DFT results

When the MgCdTe2(11-20) surface (space group P3m1) (9.1 Å film) is calculated with DFT (LDA), the surface energy γ is 0.37 J/m².